Computed values

1. Rb2GeS3 (C2/m): r²SCAN+rVV10 shifted to the HSE06 gap optical absorption edge at 1 μm⁻¹ (direct transitions only) 3.78 eV, calculated absorption threshold measured from the band-gap energy 0.39 eV, optical absorption edge at 10 μm⁻¹ (direct transitions only) 4.38 eV, direct-transition absorption coefficient α(589 nm) 0.00 per μm, photovoltaic efficiency limit of a 0.5 μm film from direct optical transitions 0.3 %
2. MgI2·2H2O (C2/m): HSE06 calculated band gap Eg 4.92 eV
3. VCr2Mn (F-43m): r²SCAN d ln μ/d ln V of the magnetic moment μ 1.66, inverse volume compressibility 101 GPa
4. Ba3Au4Zn7 (C2/m): r²SCAN resistivity × MFP, worst axis 38.4 ×10⁻¹⁶ Ω m²
5. tetragonal Sr₂MgAu₃Zn₄ (No. 115): r²SCAN Sr 4d partial density of states at the Fermi level per eV per Sr atom 0.88, Au 5d partial density of states at the Fermi level per eV per Au atom 0.065, Zn 3d partial density of states at the Fermi level per eV per Zn atom 0.006
6. cubic TaRuIrZn (No. 216): r²SCAN occupation n_5d per Ta atom 3.9, mean energy of the filled tantalum 5d states measured from the Fermi level -4.07 eV, occupation n_4d per Ru atom 7.5, mean energy of the filled ruthenium 4d states measured from the Fermi level -3.13 eV, occupation n_5d per Ir atom 8.1, mean energy of the filled iridium 5d states measured from the Fermi level -4.04 eV
7. orthorhombic Nb₂V₂W (No. 63): r²SCAN average Nb Bader charge 0.28 e, average V Bader charge 0.22 e, average W Bader charge -1.00 e
8. orthorhombic HfIrAl (No. 62): r²SCAN average Hf Bader charge 1.72 e, average Ir Bader charge -3.55 e, average Al Bader charge 1.83 e
9. tetragonal Cu₃CrSe₄ (No. 121): r²SCAN mean atomic volume 20.7 Å3/atom
10. rhombohedral KBe₂MoF₈ (No. 148): r²SCAN+U electron DOS effective mass 26 mₑ, electron effective density of states (Nc) at 300 K 3.3e+21 cm^-3, gap to the next-higher conduction band in the same spin channel 0.00 eV, energy offset to the CBM of the other spin channel 0.16 eV, effective mass of a hole (m*h) 33 mₑ, valence-band density-of-states effective mass 11 mₑ
11. hexagonal Ca₂CrAl₃ (No. 194): r²SCAN Ca 3d partial density of states at the Fermi level per eV per Ca atom 0.32, Cr 3d partial density of states at the Fermi level per eV per Cr atom 0.41, Al 3p partial density of states at the Fermi level per eV per Al atom 0.39
12. Mg4ZnSe5 (R3m): r²SCAN + spin-orbit coupling hole-band spin splitting 0.00 meV, conduction-band spin splitting 0.00 meV